Formula	Space group	Case	Functional	Remark	Result
cubic diamond (C)	-	Hg_C, charge -1, spin 1/2, about C3v symmetry, nucleus: C with 4 C at 1.52 to 1.55 Å, 2.28 Å from the atom with the most spin, mean of 3 alike	hybrid DFT (HSE06)	-	carbon-13 contact hyperfine coupling 33.2 MHz; axial component b of the carbon-13 hyperfine tensor (A∥ = a + 2b) 3.98 MHz; ∫(ρ↑ − ρ↓) dV over the atom's Voronoi cell 0.032 electrons; spin-up minus spin-down s occupation in the atom's PAW sphere 0.005 electrons; PAW-sphere p spin population of the atom 0.019 electrons
reconstructed OH-terminated amorphous SiO2 surface with 4.1 HF/nm² added	-	recoil ejection of SiF2(OH) from the surface, 15.33 eV center-of-mass recoil of SiF2(OH) along the outward normal, with its Si atom 2.76 Å below the highest atom and 1 Si-O bond to the substrate, cell area 1.45 nm², T = 0 K, one trajectory	r2SCAN molecular dynamics	a learned potential made the glass	potential energy gained by the system at time 131.8 fs 12.15 eV; potential energy gained by the system at time 200.8 fs 9.27 eV; potential energy gained by the system at time 271.3 fs 11.35 eV; potential energy gained by the system at time 343.3 fs 10.73 eV; potential energy gained by the system at time 418.3 fs 10.68 eV; potential energy gained by the system at time 494.8 fs 11.01 eV
Ga vacancy near the pseudomorphic Al0.25Ga0.75N/GaN(0001) interface	-	interface 2: N-polar GaN(000-1) against Al0.25Ga0.75N, site 4.2 Å into GaN with 4 N neighbours	DFT (r2SCAN)	one site in one model; a broken-symmetry spin state; the same calculation in HSE06 missed its lab check	disproportionation energy U_eff for 2 D^q → D^(q+1) + D^(q−1), q = 0 0.89 eV
Ge(001)-2x1:Cl	-	reaction PH3(g) + Cl* → PH2* + HCl(g) (exchange with a surface group; the two bonds swap partners) at a surface Sn atom next to Ge, 2.56 nm² slab cell	r2SCAN+rVV10	not checked against measurements	energy barrier measured from the adsorbed state 0.76 eV; saddle-point energy relative to the separated reactants 0.46 eV; reverse barrier from the adsorbed products 0.39 eV; maximum uphill energy along the full pathway through desorption, from any state to any later one 0.76 eV
SiICH3(a) → SiCH3(a) + I(a) on the Si-terminated (110) face of Mo5Si3	-	-	optB88-vdW//rev-vdW-DF2	the same calculation in rev-vdW-DF2 missed its lab check	reaction barrier measured from the adsorbed reactant 0.27 eV
Si3N4 on the polar faces of Al0.25Ga0.75N	-	Si atom (bonded to 2 N at 1.81 to 1.85 Å and 2 Si at 2.25 to 2.32 Å; 1.1 Å from the defect's centre; 3.7 Å into the amorphous Si3N4 from the interface at the N face (000-1) of Al0.25Ga0.75N) at an N vacancy (charge -1; 3.7 Å into the amorphous Si3N4 from the interface at the N face (000-1) of Al0.25Ga0.75N) in a stack	r2SCAN ΔSCF on HSE06 geometries	atoms' shifts narrowly missed their lab check; one small model of the interface; the frozen core made Si's shifts 12% too large in test molecules	Si 2p core-electron binding energy shift (ΔCEBE), zeroed at the interior average of the amorphous Si3N4 film without the defect -1.36 eV
ZrSi2	Cmcm	Ar migration by the interstitial mechanism, at rest Ar takes a site of Si and pushes that atom out, at the highest saddle for diffusion within the (010) plane, Ar next to 2 Zr and 6 Si, host Si displaced off the lattice sites	DFT (r2SCAN)	-	partial charge on argon from Bader analysis -0.21 e; Bader atomic volume of argon 16.8 Å3
amorphous In-Ga-Zn oxide (In:Ga:Zn = 1:4:1)	-	O atom (bonded to 1 In and 3 Ga; 2.87 Å from the defect) at an O vacancy holding one H (charge -1; as H on metal; the missing O was bonded to 3 Ga and 1 Zn; nearest metals Ga at 1.5 Å, Ga at 1.8 Å, Zn at 2.2 Å, Ga at 2.4 Å and Zn at 3.4 Å)	LAK on r2SCAN geometries	such values missed their lab check; a learned potential made the glass; it may ionize in a larger cell; metals trap two of the electrons, and in HSE06 such forms are almost never as stable as charge +1	¹⁷O C_Q 2.79 MHz
bare Cu(110) substrate	-	ordered monolayer of the phosphonic acid C18H39O3P (R-PO(OH)2 → RPO3H* + ½ H2, R = octadecyl), coverage 3.19 molecules nm⁻², 2 per surface cell	rev-vdW-DF2	not checked against measurements; a thicker slab binds a little more weakly	per-molecule reaction energy ΔE_r (from the uncoated surface and gaseous reactant, ΔE_r < 0 favorable) -3.16 eV; reaction energy per unit area relative to the uncoated surface and gas-phase molecules (negative = favorable) -10.1 eV/nm²
amorphous Ga-Zn oxide (Ga:Zn = 1:1)	-	Zn atom (with a share of the trapped electrons; neighbours O at 1.95, 2.08 and 2.13 Å; nearest metal Ga at 2.40 Å; 1.39 Å from the defect) at an O vacancy (charge 0; the missing O was bonded to 2 Ga and 1 Zn; nearest metals Zn at 1.4 Å, Ga at 1.7 Å, Ga at 3.0 Å, Ga at 3.1 Å and Ga at 3.4 Å)	HSE06 on r2SCAN geometries	such values missed their lab check; a learned potential made the glass; the sign means little, as η is near 1	zinc-67 quadrupolar coupling C_Q -21.6 MHz; η_Q 0.97
a regular Si-Si bond with added F near the interface of SiO2 on Si0.5Ge0.5(001) strained to Si	-	1.6 Å into the Si0.5Ge0.5 from interface 1	DFT (r2SCAN)	one site in one model; its depth differs with its charge; not checked against measurements	energy gained by moving F from an interstitial site 8.4 Å into Si0.5Ge0.5 to the bound site, E_F at the gap centre of Si0.5Ge0.5 1.18 eV; F binding energy, interstitial reference 8.4 Å into the Si0.5Ge0.5 (positive = bound), n-type limit with E_F at the Si0.5Ge0.5 CBM 1.18 eV
clean Si0.75Ge0.25(001)-(2×1) strained to Si (−1.0%)	-	reaction Te (adatom) + Si (top layer) → Te (top layer) + Si (adatom) (an adatom's exchange into the top layer), 2.36 nm² slab cell	r2SCAN+rVV10	not checked against measurements; a bare dimer is flat rather than buckled in some state; one random arrangement of the alloy	reaction barrier starting from an intermediate, E_act 1.97 eV; reverse barrier 1.03 eV
m-HfO2	-	Ta_Hf-Sn_Hf complex, defect charge of +1	DFT (r2SCAN)	such values missed their lab check, which had only other elements	initial-state Hf 4f core-level binding energy shift relative to the pristine crystal for an atom 3.2 Å from the defect center 0.33 eV; initial-state Hf 4f core-level binding energy shift relative to the pristine crystal for an atom 4.4 Å from the defect center 0.10 eV
hydroxylated α-Al2O3(1-102), with 4.1 terminal OH and 4.1 bridging OH per nm²	-	surface O atom (bonded to 3 Al; 2.5 Å below the adsorbate-free surface's top heavy atom; one of 2 alike) beside intact adsorbed acetic acid, coverage 0.82 per nm²	HSE06 ΔSCF on r2SCAN+rVV10 geometries	a bond of the surface opens	O 1s binding energy (referenced to the vacuum level of the adsorbate-free surface, calibrated to one measured line) 534.82 eV; E_B(O 1s) − E_B(substrate O 1s) -0.94 eV
O-covered Ir(111) (0.25 ML, fcc sites, 2×2)	-	C atom (bonded to 2 H, N and C; C-N 1.47 Å, C-C 1.52 Å) of intact adsorbed SiH3(NEt2), at a coverage of 0.98/nm²	r2SCAN on r2SCAN+rVV10 geometries	at best metastable, as a reacted form is lower	ground-state q_Bader(C) 0.36 e; final-state Bader charge of C, including the core-hole charge -0.73 e; adsorbate Bader electron gain in the core-hole state (overstates charge transfer) 0.42
reaction Ta((CH3)3CN)(HN(CH3)2)(N(CH3)2)(NH2)* → Ta((CH3)3CN)(N(CH3)2)(NH2)* + HN(CH3)2* on N-terminated ε-TaN(10-11)	-	-	rev-vdW-DF2	this method missed its lab check	reaction barrier measured from the adsorbed reactant 0.62 eV